DFT results

At the LDA level, the (110) surface of half-Heusler MnNiAs (8.0 Å film) shows a work function Φ of 4.44 eV. According to vdW-DF-cx, monoclinic ScAl<sub>2</sub>N<sub>3</sub> (Cc, no. 9) has a theoretical band gap E<sub>g</sub> of 2.91 eV.